DFT results

TaCr2BC in Pmc21 | DFT-LDA (remark: doubtful: it includes the strain energy of another functional's geometry) | formation energy -0.09 eV atom⁻¹
PbGe8Si3 in P3m1 | r²SCAN | formation energy 0.12 eV atom⁻¹
InB2N3 in P63/m | HSE (remark: doubtful: it includes the strain energy of another functional's geometry) | formation energy -0.53 eV atom⁻¹
tetragonal Ti$_{4}$CoNi$_{3}$Ge$_{4}$ in No. 121 | r²SCAN | formation energy -0.63 eV atom⁻¹
Fe2Al3Si in Fd-3m | HSE | formation energy 0.01 eV atom⁻¹
K2Ge2Se5 in P21/c | vdW-DF-C09 | formation energy -0.72 eV atom⁻¹
tetragonal BeZn$_{4}$S$_{3}$Se$_{2}$ in No. 119 | PET-MAD-S 1.6 (machine-learned potential) | formation energy -0.97 eV atom⁻¹
Rh5Co in P4/mmm | SevenNet-0 (machine-learned potential) | formation energy 0.05 eV atom⁻¹
cubic LiNbRuGe in No. 216 | HSE | formation energy -0.60 eV atom⁻¹
rhombohedral Al$_{6}$BAs$_{7}$ in No. 160 | PET-MAD-S 1.6 (machine-learned potential) | formation energy -0.44 eV atom⁻¹
orthorhombic BaAu$_{2}$HfTe$_{4}$ in No. 23 | r²SCAN | formation energy -0.83 eV atom⁻¹
trigonal ordered Ga$_{0.5}$In$_{0.5}$As$_{0.75}$Sb$_{0.25}$ in No. 156 | HSE | formation energy -0.32 eV atom⁻¹
rhombohedral In$_{3}$IrO in No. 167 | r²SCAN | formation energy -0.39 eV atom⁻¹
tetragonal Mg$_{2}$Au$_{5}$P$_{2}$ in No. 123 | r²SCAN | formation energy -0.14 eV atom⁻¹
rhombohedral ordered Hg$_{0.25}$Mg$_{0.75}$S in No. 160 | GGA-PBEsol | formation energy -1.10 eV atom⁻¹
tetragonal La$_{2}$IrIn$_{8}$ in No. 123 | r²SCAN | formation energy -0.56 eV atom⁻¹